Q: What does PBE+D3(BJ) give for trigonal TlGaSeTe (P3m1) (biaxial ε∥ = -1.2%, (0001) plane)?
A: The strain energy Es is 1.538 meV atom⁻¹ and the mean in-plane stress σ∥ (positive = tensile) is -0.637 GPa.

Task: estimate the DFT (PBE) result for rhombohedral ScGaO₃ (R32) (+2% biaxial strain in (0001), no Poisson relaxation) (remark: doubtful).
Answer: strain energy Es 11.51 meV atom⁻¹

Task: estimate the r2SCAN meta-GGA result for alpha-NaCoO₂ (+1.6% uniaxial deformation along [11̄00]) (remark: doubtful).
Answer: strain energy Es 2.247 meV atom⁻¹

Task: estimate the GFN1-xTB (tight binding) result for orthorhombic Co₃NiSi₈ (Pmmm) (biaxial ε∥ = +1%, (001) plane).
Answer: strain energy Es 1.924 meV atom⁻¹ and mean in-plane stress σ∥ (positive = tensile) 1.896 GPa